{"formula": "Co6Ta2B", "sg": "Fm-3m, no. 225", "xc": "r2SCAN", "crystallographic density Dx [g/cc]": 12.06, "energy relative to competing phases [meV atom⁻¹]": 92, "energy of cohesion [eV/atom]": 5.73, "density of states at the Fermi level [per eV per atom]": 0.46}
{"formula": "Bi2Ba2CsO7", "sg": "I4mm, no. 107", "xc": "r2SCAN", "crystallographic density Dx [g/cc]": 7.35, "energy relative to competing phases [meV atom⁻¹]": 8, "energy of cohesion [eV/atom]": 4.28, "density of states at the Fermi level [per eV per atom]": 0.10}
{"formula": "Ba3Ge2N2", "sg": "P21/m", "xc": "r2SCAN+rVV10", "crystallographic density Dx [g/cc]": 5.43, "energy relative to competing phases [meV atom⁻¹]": -25, "energy of cohesion [eV/atom]": 4.29, "density of states at the Fermi level [per eV per atom]": 0.20}
{"formula": "fergusonite TaLuO4", "sg": "C2/c, no. 15", "experimental value": "TaLuO4 (phase not stated): density 9.75 g/cm³", "xc": "r2SCAN", "crystallographic density Dx [g/cc]": 9.82, "energy relative to competing phases [meV atom⁻¹]": -60, "energy of cohesion [eV/atom]": 7.46}
{"formula": "Sc4C2As", "sg": "Cmcm, no. 63", "xc": "r2SCAN", "crystallographic density Dx [g/cc]": 4.10, "energy relative to competing phases [meV atom⁻¹]": -32, "energy of cohesion [eV/atom]": 5.83, "density of states at the Fermi level [per eV per atom]": 0.17}
{"formula": "SnSiTe3", "sg": "P21/c, no. 14", "xc": "r2SCAN", "crystallographic density Dx [g/cc]": 4.73, "energy relative to competing phases [meV atom⁻¹]": 51, "energy of cohesion [eV/atom]": 3.08}
{"formula": "AlFeEr", "sg": "Amm2, no. 38", "xc": "r2SCAN", "crystallographic density Dx [g/cc]": 7.73, "energy relative to competing phases [meV atom⁻¹]": 19, "density of states at the Fermi level [per eV per atom]": 0.57}
{"formula": "Zr4AlN3", "sg": "P63/mmc, no. 194", "xc": "PBEsol", "crystallographic density Dx [g/cc]": 6.47, "energy relative to competing phases [meV atom⁻¹]": 4, "density of states at the Fermi level [per eV per atom]": 0.23}
{"formula": "Y4HfN5", "sg": "I4/m", "xc": "r2SCAN", "crystallographic density Dx [g/cc]": 7.23, "energy relative to competing phases [meV atom⁻¹]": 12, "energy of cohesion [eV/atom]": 6.65, "density of states at the Fermi level [per eV per atom]": 0.14}
{"formula": "IrBa2O4", "sg": "I4/mmm, no. 139", "xc": "r2SCAN", "crystallographic density Dx [g/cc]": 8.19, "energy relative to competing phases [meV atom⁻¹]": 14, "energy of cohesion [eV/atom]": 5.35, "density of states at the Fermi level [per eV per atom]": 0.38}
{"formula": "Mg2TeSe", "sg": "R3m, no. 160", "xc": "r2SCAN+rVV10", "crystallographic density Dx [g/cc]": 3.58, "energy relative to competing phases [meV atom⁻¹]": 38, "energy of cohesion [eV/atom]": 3.42}
{"formula": "Ti8BiO7", "sg": "Cmmm, no. 65", "xc": "r2SCAN", "crystallographic density Dx [g/cc]": 5.89, "energy relative to competing phases [meV atom⁻¹]": 28, "energy of cohesion [eV/atom]": 6.18, "density of states at the Fermi level [per eV per atom]": 0.43}
{"formula": "zircon-type CrTbO4", "xc": "HSE06", "crystallographic density Dx [g/cc]": 5.74, "energy relative to competing phases [meV atom⁻¹]": -17}
{"formula": "Cu2BeSiS4", "sg": "I-42m", "xc": "r2SCAN", "crystallographic density Dx [g/cc]": 3.66, "energy relative to competing phases [meV atom⁻¹]": 35, "energy of cohesion [eV/atom]": 4.21}
{"formula": "beta-Li3TaO4", "sg": "C2/c", "xc": "r2SCAN", "crystallographic density Dx [g/cc]": 5.93, "energy relative to competing phases [meV atom⁻¹]": -26, "energy of cohesion [eV/atom]": 5.72}
{"formula": "Al2GaP3", "sg": "Cc, no. 9", "xc": "r2SCAN+rVV10", "crystallographic density Dx [g/cc]": 2.95, "energy relative to competing phases [meV atom⁻¹]": 3, "energy of cohesion [eV/atom]": 4.18}
{"formula": "MgYCa", "sg": "P4/nmm, no. 129", "xc": "r2SCAN", "crystallographic density Dx [g/cc]": 2.60, "energy relative to competing phases [meV atom⁻¹]": 26, "energy of cohesion [eV/atom]": 2.69, "density of states at the Fermi level [per eV per atom]": 0.88}
{"formula": "SrAs2O6", "sg": "P-31m", "xc": "PBEsol", "crystallographic density Dx [g/cc]": 4.93, "energy relative to competing phases [meV atom⁻¹]": -124}
{"formula": "B8 BeSe", "experimental value": "BeSe (F-43m): cohesive energy 725 kJ/mol (heats of formation); BeSe (sphalerite, F-43m): density 4.315 g/cm³", "xc": "r2SCAN", "crystallographic density Dx [g/cc]": 4.92, "energy relative to competing phases [meV atom⁻¹]": 565, "energy of cohesion [eV/atom]": 3.54}
{"formula": "V2TiO6", "sg": "Pbcn, no. 60", "xc": "r2SCAN+U", "crystallographic density Dx [g/cc]": 4.56}
{"formula": "half-Heusler PdYSb", "xc": "r2SCAN+rVV10", "crystallographic density Dx [g/cc]": 7.50, "energy relative to competing phases [meV atom⁻¹]": -130, "energy of cohesion [eV/atom]": 5.10}
{"formula": "VSc3O", "sg": "P4/mmm, no. 123", "xc": "r2SCAN", "crystallographic density Dx [g/cc]": 3.81, "energy relative to competing phases [meV atom⁻¹]": 66, "energy of cohesion [eV/atom]": 5.14, "density of states at the Fermi level [per eV per atom]": 0.50}
{"formula": "HgMg", "sg": "Pm-3m, no. 221", "xc": "r2SCAN", "crystallographic density Dx [g/cc]": 9.09, "energy relative to competing phases [meV atom⁻¹]": -28, "energy of cohesion [eV/atom]": 1.31, "density of states at the Fermi level [per eV per atom]": 0.31}
{"formula": "YAlC", "sg": "P4/nmm", "case": "no spin", "xc": "rev-vdW-DF2", "crystallographic density Dx [g/cc]": 4.25, "density of states at the Fermi level [per eV per atom]": 0.25}
{"formula": "stannite ZnCu2SiS4", "sg": "I-42m, no. 121", "experimental value": "ZnCu2SiS4 (orthorhombic, Pmn21): density 3.94 g/cm³", "xc": "r2SCAN", "crystallographic density Dx [g/cc]": 4.05, "energy relative to competing phases [meV atom⁻¹]": -12, "energy of cohesion [eV/atom]": 3.89}
{"formula": "Sr2Ni", "sg": "Pnma", "xc": "r2SCAN+rVV10", "crystallographic density Dx [g/cc]": 3.57, "energy relative to competing phases [meV atom⁻¹]": 34, "energy of cohesion [eV/atom]": 2.91, "density of states at the Fermi level [per eV per atom]": 0.60}
{"formula": "NbMnLaCaO6", "sg": "P21, no. 4", "xc": "r2SCAN", "crystallographic density Dx [g/cc]": 5.51, "energy relative to competing phases [meV atom⁻¹]": -13, "energy of cohesion [eV/atom]": 6.38}
{"formula": "Bi4Mg5Dy", "sg": "P-3m1, no. 164", "xc": "r2SCAN", "crystallographic density Dx [g/cc]": 6.52, "energy relative to competing phases [meV atom⁻¹]": 49, "density of states at the Fermi level [per eV per atom]": 0.27}
{"formula": "KGe2V3O9", "sg": "P63/mmc", "xc": "r2SCAN+U", "crystallographic density Dx [g/cc]": 3.90, "energy relative to competing phases [meV atom⁻¹]": -12}
{"formula": "NaSr2LaTi4O12", "sg": "P-42m", "xc": "HSE06", "crystallographic density Dx [g/cc]": 5.14, "energy relative to competing phases [meV atom⁻¹]": 15}
{"formula": "Ge4SeS3", "sg": "P-1, no. 2", "xc": "r2SCAN+rVV10", "crystallographic density Dx [g/cc]": 4.44, "energy relative to competing phases [meV atom⁻¹]": 27, "energy of cohesion [eV/atom]": 3.78}
{"formula": "Ni3Pr2Ge5", "sg": "Ibam, no. 72", "xc": "r2SCAN", "crystallographic density Dx [g/cc]": 7.89, "energy relative to competing phases [meV atom⁻¹]": 12, "density of states at the Fermi level [per eV per atom]": 0.30}